DFT results

1. pristine (100) surface of TiN, reaction Mo(CO)6 → Mo(CO)5* + CO* at a full inhibitor layer of methanesulfonic acid (bound by MeSO3H → CH3SO3* + ½ H2; 5.6 per nm²), 1.78 nm² cell, gas at 10 Pa: transition-state theory on optB88-vdW//r2SCAN+rVV10 (remark: not checked against measurements; from a constrained structure, not a true saddle; its electronic state is in doubt; with estimated vibrations) log10[k(250 °C)/s⁻¹] for the adsorbed precursor state reacting -57.2
2. amorphous SiO2 with 4.1 OH per 100 Å² of surface, bis(cyclopentadienyl)nickel adsorbed on a full inhibitor layer of (dimethylamino)trimethylsilane (bound by SiMe3(NMe2) + H* → SiC3H9* + C2H7N; 2.8 per nm²), 1.45 nm² cell, gas at 10 Pa: transition-state theory on r2SCAN+rVV10 (remark: not checked against measurements; one patch of a glass that a learned potential made; the slab has a lower form; with estimated vibrations) log10(equilibrium coverage) of the molecularly adsorbed species at 250 °C, as a fraction of sites and with reactions neglected -7.8
3. OH-terminated monoclinic HfO2(-111) (2.3 terminal and 2.3 bridging OH nm⁻²), reaction O-H* + HfCl4 → O-HfCl3* + HCl at a full inhibitor layer of butanethiol (bound by BuSH + OH* → C4H9S* + H2O; 3.8 per nm²), less one molecule per cell,, 1.31 nm² cell, gas at 10 Pa: transition-state theory on rev-vdW-DF2//r2SCAN+rVV10 (remark: not checked against measurements; from a constrained structure, not a true saddle; with estimated vibrations) Arrhenius E_a of the reaction from the adsorbed state at 250 °C 0.61 eV, log10[k(250 °C)/s⁻¹] for the adsorbed precursor state reacting 7.2, log10(k_rev/s⁻¹) at 250 °C 12.6, base-10 logarithm of the reactive sticking coefficient, 250 °C 0.0
4. Ru(0001) (clean surface), reaction Ni(dmap)2 → C10H23N2NiO2* + H* (by C-H scission; Ni(dmap)2 = bis(1-dimethylamino-2-propoxo)nickel), 1.57 nm² cell: r2SCAN+rVV10 (remark: this method missed its lab check on barriers) TS energy relative to separated reactants -2.98 eV
5. bare W(110), reaction HfCl4 → HfCl3* + Cl* at a full inhibitor layer of 1-octanethiol (bound by OctSH → C8H17S* + ½ H2; 6.1 per nm²), less one molecule per cell,, 1.48 nm² cell: optB88-vdW//r2SCAN+rVV10 (remark: not checked against measurements; the inhibitors move aside, over an unknown barrier) energy of the adsorbed products relative to the separated reactants -0.12 eV
6. Cu(100) (clean surface), reaction MoCl5 → MoCl4* + Cl* at a full inhibitor layer of (dimethylamino)trimethylsilane (bound by SiMe3(NMe2) → SiC5H14N* + ½ H2; 2.0 per nm²), less one molecule per cell,, 1.01 nm² cell: r2SCAN+rVV10 (remark: not checked against measurements) TS energy relative to separated reactants -4.31 eV, E_TS − E_IS, with the adsorbed state as initial state (IS) 0.42 eV, increase in TS energy caused by the inhibitor, relative to the uninhibited surface, each at its best site -0.11 eV, energy of the adsorbed products relative to the separated reactants -4.52 eV